Simulation summary

## O dangling bond (backed by one Al and one H) with added H near the interface of amorphous Al2O3 on monolayer WSe2, 0.8 angstroms inside the Al2O3 (amorphous) from interface 2
HSE06+D3(BJ) results
remark: one site in one model; a lower structure may be missing; not checked against measurements
binding energy (positive if bound) relative to interstitial H 4.8 Å into the amorphous Al2O3 (Fermi level at the VBM of monolayer WSe2): 1.15 eV
binding energy (positive if bound) relative to interstitial H 4.8 Å into the amorphous Al2O3 (Fermi level at mid-gap of monolayer WSe2): 1.15 eV
binding energy (positive if bound) relative to interstitial H 4.8 Å into the amorphous Al2O3 (Fermi level at the CBM of monolayer WSe2): 0.71 eV